DFT results

At the r2SCAN on HSE06 geometries level, C on O's site next to C on O's site in monoclinic HfO2 (P21/c) (charge -1, spin 1/2, on the O site with 4 Hf at a mean 2.20 Å and the O site with 3 Hf at a mean 2.08 Å, about C1 symmetry, nucleus: Hf with 6 O at 2.02 to 2.51 Å and 1 C at 2.23 Å, 2.23 Å from the atom with the most spin) (remark: hardly checked against measurements for such a metal; the orbital term is left out, and may be large; the isotropic part lacks core polarization) shows a ¹⁷⁷Hf Fermi contact hyperfine interaction of -34.9 MHz and a ¹⁷⁷Hf anisotropic hyperfine parameter b (A∥ = a + 2b) of 2.50 MHz.